{"formula": "monoclinic Al5In3P6As2", "sg": "#5", "xc": "PBE+rVV10L", "remark": "doubtful: it includes the strain energy of another functional's geometry", "mixing enthalpy with respect to I212121 In4P3As and I212121 Al4P3As [meV/atom]": 12.97}